crystal; system; functional; remark; ground-state q_Bader(C) [e]; final-state Bader charge of C, including the core-hole charge [e]; screening electrons gained by the adsorbate with the core hole (Bader count, which overstates charge transfer)
clean Ru(0001) surface; "C atom (bonded to H, C and S, and to Ru of the surface; one of 2 alike) of intact adsorbed thiophene, coverage = 0.99/nm2"; r²SCAN on r²SCAN+rVV10 geometries; at best metastable, as a reacted form is lower; -0.27; -1.15; 0.87